First-principles data

Compound; Case; Theory; Remark; Result
substitutional Al at the Hf site in an amorphous HfO2 stack between TiN(001) electrodes; in amorphous HfO2, 5.2 Å from the outermost electrode layer at interface 1, site with 6 O nearest neighbours, areal density 8.6×10¹³ cm⁻²; HSE06; "one site in one model; a hybrid's energy for a metal is a doubtful reference; not checked against measurements"; formation energy at the electrode's Fermi level (against fcc Al and hcp Hf) 0.43 eV
Si on Ta's site in a stack of amorphous Ta2O5 between TiN(001) electrodes with 5.2 more O per nm²; 2.7 Å from the electrode's outer plane at interface 1, at a site bonded to 1 N + 6 O, 8.6×10¹³ per cm²; r2SCAN; "one site in one model; not checked against measurements"; formation energy at the electrode's Fermi level (against Si and bcc Ta) 1.84 eV